Computed values

LiHf2Co2CuSn2 in No. 160, temperature: 300, bands: hse06, carriers: holes, doping: 19 | r2SCAN's bands fitted to HSE06's (with spin-orbit coupling) | input bandgap (HSE06+SOC) 0.75 eV